DFT-LDA gives B1 GeC an energy of formation of 1.20 eV per atom.